DFT results

Sc3CoAu2 [P4/mmm] (on the lattice of Sc3CoPd2) was studied in GGA-PBEsol, where its mean nearest-neighbour (NN) spacing equals 2.748 angstrom and its mean distance d_avg of the 14 nearest atoms from the Au site equals 3.005 angstrom.

GaAl4N2As3 [R3m] (+1.5% equibiaxial strain in (0001), other strain components zero) was studied in r²SCAN, where its mean nearest-neighbour (NN) spacing equals 2.166 angstrom, its distance from nitrogen to the closest atom in its first coordination shell equals 1.873 angstrom and its maximum first-shell N–neighbour separation r_max equals 2.194 angstrom.

Within GGA-PBEsol, MgAl5 [P-62m] (cell parameters taken from MgGa5) is found to have a mean nearest-neighbour (NN) spacing of 2.889 angstrom and a mean distance d_avg of the 12 nearest atoms from the Al site of 2.944 angstrom.

Within r²SCAN, MgCdZnO3 [P3m1] (-1.5% equibiaxial strain in (0001), other strain components zero) is found to have a mean nearest-neighbour (NN) spacing of 1.981 angstrom, a distance from cadmium to the closest atom in its first coordination shell of 2.153 angstrom and a maximum first-shell Cd–neighbour separation r_max of 2.181 angstrom.

Within r²SCAN, TaRhIr2 [P4/mmm] (cell parameters taken from TaRhNi2) is found to have a mean nearest-neighbour (NN) spacing of 2.614 angstrom and a mean distance d_avg of the 12 nearest atoms from the Ir site of 2.633 angstrom.

Within r²SCAN, Cd2CuInS4 [I-42m] (cell parameters taken from Mg2CuInS4) is found to have a mean nearest-neighbour (NN) spacing of 2.349 angstrom and a mean distance d_avg of the 4 nearest atoms from the Cd site of 2.492 angstrom.

Within HSE, K2TlAsCl6 [R3] (+1.6% biaxial strain in the (11-20) plane, other dimensions held) is found to have a mean nearest-neighbour (NN) spacing of 2.688 angstrom, a distance from arsenic to the closest atom in its first coordination shell of 2.412 angstrom and a maximum first-shell As–neighbour separation r_max of 2.636 angstrom.

Within r²SCAN, Li5Ni [P-62m] (on the lattice of Li5Pd) is found to have a mean nearest-neighbour (NN) spacing of 2.713 angstrom and a mean distance d_avg of the 12 nearest atoms from the Ni site of 2.793 angstrom.

Within r²SCAN, GaAlAsBi [R3m] (cell parameters taken from GaAlAsSb) is found to have a mean nearest-neighbour (NN) spacing of 2.515 angstrom and a mean distance d_avg of the 4 nearest atoms from the Bi site of 2.640 angstrom.

CaAlGa3O7 [P1] (+2% uniaxial strain along [010], other dimensions held) was studied in HSE, where its mean nearest-neighbour (NN) spacing equals 1.844 angstrom, its distance from oxygen to the closest atom in its first coordination shell equals 1.736 angstrom and its maximum first-shell O–neighbour separation r_max equals 1.896 angstrom.

Within r²SCAN, V2CuC [R3m] (cell parameters taken from V2RhC) is found to have a mean nearest-neighbour (NN) spacing of 2.157 angstrom and a mean distance d_avg of the 12 nearest atoms from the Cu site of 2.765 angstrom.

Within GGA-PBEsol, iron diboride [P6/mmm] (cell parameters taken from MoB2) is found to have a mean nearest-neighbour (NN) spacing of 1.960 angstrom and a mean distance d_avg of the 12 nearest atoms from the Fe site of 2.395 angstrom.

PtSe [P42/mmc] (on the lattice of PtS) was studied in r²SCAN, where its mean nearest-neighbour (NN) spacing equals 2.322 angstrom and its mean distance d_avg of the 4 nearest atoms from the Se site equals 2.322 angstrom.

Within r2SCAN+rVV10, ZrSnSe3Te [P3m1] (cell parameters taken from ZrTiSe3Te) is found to have a mean nearest-neighbour (NN) spacing of 2.711 angstrom and a mean distance d_avg of the 6 nearest atoms from the Sn site of 2.778 angstrom.

Na2CaSnSTe3 [Cm] (+3% biaxial strain in the (100) plane, other dimensions held) was studied in r²SCAN, where its mean nearest-neighbour (NN) spacing equals 2.703 angstrom, its distance from sulfur to the closest atom in its first coordination shell equals 2.452 angstrom and its maximum first-shell S–neighbour separation r_max equals 2.821 angstrom.

ScInPbCl6 [P312] (cell parameters taken from ScInPbBr6) was studied in HSE, where its mean nearest-neighbour (NN) spacing equals 2.687 angstrom and its mean first-shell distance ⟨R⟩ for the Cl site equals 2.530 angstrom.